Computed values

With r2SCAN, we obtain for the (100) face of L1₀-ordered AgAu a work function of 4.67 eV.
With r2SCAN, we obtain for the (111) surface of Pr4MgNi (space group F-43m) (no spin) a surface energy of 0.91 J/m2.